Computed values

We ran GLLB-SC on Cd₃Se₂Te (P3m1, trigonal) (+3% biaxial strain in (0001), no Poisson relaxation) and found that its calculated bandgap is 0.66 eV. We ran LDA on tetragonal lead titanate and found that its calculated bandgap is 1.59 eV. When Al₂BrCl₂P (P2/m, monoclinic) is calculated with LAK, the calculated bandgap is 2.52 eV. We ran PBEsol on CdMg₃S₃Te (P3m1, trigonal) (biaxially strained by -1% in the (0001) plane) and found that its calculated bandgap is 0.81 eV.